Simulation summary

* Al2LaPd2 in P4/nmm: DFT-r2SCAN ε_2^inter(0.5 eV) 99, ε_2^inter(0.75 eV) 53, ε_2^inter(1 eV) 34, ε_2^inter(1.25 eV) 26, ε_2^inter(1.5 eV) 17, ε_2^inter(2 eV) 11
* AcK3Pu2S6 in C2/m: r2SCAN+rVV10 shifted to the HSE06 gap n(589 nm) nearly ⊥ ab 2.04, n (λ = 589 nm, E at 5° to a) 2.25, n_b(589 nm) 2.28